Q: What does HSE06 give for substitutional magnesium in Si-I (charge 0, spin 1, about C3v symmetry, nucleus: Si with 4 Si at 2.35 to 2.36 Å, 5.81 Å from the atom with the most spin, mean of 6 alike) (remark: the isotropic part lacks core polarization)?
A: The ²⁹Si A-tensor principal component of least magnitude is -1.68 MHz, the middle principal silicon-29 HFC value by magnitude is -1.85 MHz and the largest-magnitude principal value of the ²⁹Si hyperfine tensor is -5.16 MHz.